{"compound": "Ca2RhIn8", "space_group": "P4/mmm", "method": "r2SCAN", "E_form [eV atom⁻¹]": -0.4}
{"compound": "BaIn2PaCl8", "space_group": "#47", "method": "r²SCAN+rVV10", "E_form [eV atom⁻¹]": -2.0}
{"compound": "C10H18MnN4O10", "space_group": "#12", "method": "r²SCAN+U+rVV10", "E_form [eV atom⁻¹]": -0.6}
{"compound": "CaNiAl3", "space_group": "#107", "method": "r2SCAN", "E_form [eV atom⁻¹]": -0.4}